{"compound": "hexagonal ordered Ba₀.₅Ca₀.₅S(112̄0) surface", "space_group": "P6₃/mmc, no. 194", "system": "4.2 Å film", "method": "DFT-r2SCAN", "E_vac − E_VBM [eV]": 4.19}